According to HSE06 ΔSCF on r2SCAN+rVV10 geometries, a Hf atom (bonded to 4 I, and to 2 O of the surface) of intact adsorbed HfI4 on bare, unpassivated (-111) surface of the monoclinic polymorph of HfO2 (surface coverage 0.76 nm⁻²) (remark: its lab check passed, but had no case like this; its calibration, in a metal, may not carry over; less sure for a transition metal in a compound) has a BE(Hf 4f7/2) relative to E_vac of the surface prior to adsorption (single-line experimental calibration) of 21.91 eV.